Calculated properties

compound  case  method  remark  result
gallium zinc oxide (amorphous, 2 Ga per 1 Zn)  O atom (neighbours Ga at 1.98 Å (which has 4 O), Zn at 2.03 Å (4 O), Zn at 2.09 Å (4 O), Zn at 2.09 Å (4 O); 2.44 Å from the defect) at an O vacancy holding two H (charge +1; as H2; the missing O was bonded to 2 Ga and 2 Zn; nearest metals Ga at 2.2 Å, Ga at 2.3 Å, Zn at 2.3 Å, Zn at 2.4 Å and Zn at 3.4 Å)  r2SCAN  a learned potential made the glass; this form is never the stable one in HSE06  s contribution to the local spin moment in the PAW sphere 0.006 electrons; l = 1 projected spin population in the atom's PAW augmentation sphere 0.044 electrons
a-Ga2O3  Ga atom (neighbours O at 1.82, 1.83, 1.85 and 1.85 Å; nearest metal Ga at 2.96 Å; 2.15 Å from the defect) at an O vacancy with one H 3.4 Å away (charge 0; as H on metal; the missing O was bonded to 3 Ga; the metals nearest to the vacant site are Ga at 2.2 Å, Ga at 2.4 Å, Ga at 2.6 Å, Ga at 3.1 Å and Ga at 3.3 Å)  HSE06 on r2SCAN geometries  a learned potential made the glass; this form is never the stable one in HSE06  s contribution to the local spin moment in the PAW sphere -0.001 electrons; l = 1 projected spin population in the atom's PAW augmentation sphere -0.001 electrons; d component of the site-projected spin magnetisation (PAW sphere) 0.000 electrons
a-InGaZnO4 (low density, 5.53 g/cc)  Zn atom (neighbours O at 2.00, 2.03, 2.07 and 2.19 Å; H at 1.78 Å; nearest metal Ga at 2.87 Å; 1.78 Å from the defect) at an O vacancy holding one H (charge 0; as H on metal; the missing O was bonded to 1 Ga and 2 Zn; nearest metals Zn at 1.6 Å, Zn at 1.8 Å, Ga at 2.2 Å, Zn at 3.3 Å and Ga at 3.3 Å)  LAK on r2SCAN geometries  a learned potential made the glass; this form is never the stable one in HSE06  s contribution to the local spin moment in the PAW sphere 0.009 electrons; l = 1 projected spin population in the atom's PAW augmentation sphere 0.009 electrons; d component of the site-projected spin magnetisation (PAW sphere) 0.003 electrons
amorphous Ga-Zn oxide (Ga:Zn = 1:1)  Ga atom (neighbours O at 1.80, 1.84, 1.87 and 1.91 Å; nearest metal Zn at 3.09 Å; 4.81 Å from the defect) at an O vacancy holding one H (charge 0; as H on metal; the missing O was bonded to 3 Ga; nearest metals Ga at 1.6 Å, Ga at 2.0 Å, Ga at 2.1 Å, Zn at 3.2 Å and Zn at 3.3 Å)  LAK on r2SCAN geometries  a learned potential made the glass; it may ionize in a larger cell; this form is never the stable one in HSE06  s contribution to the local spin moment in the PAW sphere 0.002 electrons; l = 1 projected spin population in the atom's PAW augmentation sphere 0.002 electrons; d component of the site-projected spin magnetisation (PAW sphere) 0.001 electrons
amorphous In-Ga-Zn-O (In:Ga:Zn = 1:1:2)  Ga atom (neighbours O at 1.85, 1.86, 1.87 and 1.92 Å; nearest metal Zn at 2.81 Å; 4.06 Å from the defect) at an O vacancy with one H 4.3 Å away (charge 0; as H on metal; the missing O was bonded to 2 In and 2 Zn; the metals nearest to the vacant site are Zn at 1.9 Å, In at 2.1 Å, Zn at 2.2 Å, Zn at 2.6 Å and Zn at 3.2 Å)  LAK on r2SCAN geometries  a learned potential made the glass; it may ionize in a larger cell; this form is never the stable one in HSE06  s contribution to the local spin moment in the PAW sphere 0.006 electrons; l = 1 projected spin population in the atom's PAW augmentation sphere 0.005 electrons; d component of the site-projected spin magnetisation (PAW sphere) 0.001 electrons
amorphous Ga-Zn oxide (Ga:Zn = 5:1)  O atom (neighbours Ga at 1.87 Å (which has 4 O), Ga at 1.89 Å (5 O), Ga at 2.07 Å (5 O); 4.46 Å from the defect) at an O vacancy holding one H (charge 0; as H on metal; the missing O was bonded to 3 Ga; nearest metals Ga at 1.5 Å, Ga at 2.9 Å, Ga at 3.1 Å, Ga at 3.2 Å and Ga at 3.3 Å)  r2SCAN  a learned potential made the glass; this form is never the stable one in HSE06  s contribution to the local spin moment in the PAW sphere 0.009 electrons; l = 1 projected spin population in the atom's PAW augmentation sphere 0.066 electrons
indium gallium oxide (amorphous, 3 In per 1 Ga)  O atom (neighbours Ga at 1.87 Å (which has 5 O), In at 2.23 Å (6 O), In at 2.27 Å (6 O), In at 2.53 Å (4 O); 2.65 Å from the defect) at an O vacancy holding one H (charge 0; as H on metal; the missing O was bonded to 2 In and 1 Ga; nearest metals In at 2.0 Å, Ga at 2.2 Å, Ga at 2.9 Å, In at 3.3 Å and In at 3.6 Å)  HSE06 on r2SCAN geometries  a learned potential made the glass; it may ionize in a larger cell; this form is never the stable one in HSE06  s contribution to the local spin moment in the PAW sphere 0.009 electrons; l = 1 projected spin population in the atom's PAW augmentation sphere 0.042 electrons
amorphous In-Ga-Zn-O (In:Ga:Zn = 2:1:2)  H atom (neighbours Zn at 1.64 Å (which has 3 O), Ga at 1.66 Å (4 O), In at 2.23 Å (4 O); nearest O at 2.33 and 2.48 Å) at an O vacancy with one H 3.6 Å away (charge 0; as H on metal; the missing O was bonded to 1 In, 1 Ga and 1 Zn; the metals nearest to the vacant site are In at 1.9 Å, In at 2.0 Å, In at 2.1 Å, In at 3.3 Å and In at 3.8 Å)  HSE06 on r2SCAN geometries  a learned potential made the glass; this form is never the stable one in HSE06  s contribution to the local spin moment in the PAW sphere 0.004 electrons
amorphous In-Ga-Zn-O (In:Ga:Zn = 2:3:1)  In atom (neighbours O at 2.05, 2.09, 2.11, 2.15 and 2.24 Å; nearest metal Ga at 2.95 Å; 2.57 Å from the defect) at an O vacancy with one H 3.0 Å away (charge 0; as H on metal; the missing O was bonded to 2 In, 1 Ga and 1 Zn; the metals nearest to the vacant site are In at 1.9 Å, In at 2.0 Å, In at 2.6 Å, In at 2.9 Å and In at 3.4 Å)  r2SCAN  a learned potential made the glass; the structure isn't a minimum in HSE06; this form is never the stable one in HSE06  s contribution to the local spin moment in the PAW sphere 0.001 electrons; l = 1 projected spin population in the atom's PAW augmentation sphere -0.001 electrons; d component of the site-projected spin magnetisation (PAW sphere) 0.001 electrons
gallium zinc oxide (amorphous, 1 Ga per 5 Zn)  Zn atom (neighbours O at 1.92, 1.97, 1.99 and 2.04 Å; nearest metal Ga at 2.87 Å; 5.03 Å from the defect) at an O vacancy holding one H (charge 0; as H on metal; the missing O was bonded to 1 Ga and 2 Zn; nearest metals Ga at 1.8 Å, Zn at 1.9 Å, Zn at 1.9 Å, Zn at 3.2 Å and Zn at 3.3 Å)  LAK on r2SCAN geometries  a learned potential made the glass; it may ionize in a larger cell; this form is never the stable one in HSE06  s contribution to the local spin moment in the PAW sphere 0.003 electrons; l = 1 projected spin population in the atom's PAW augmentation sphere 0.002 electrons; d component of the site-projected spin magnetisation (PAW sphere) 0.002 electrons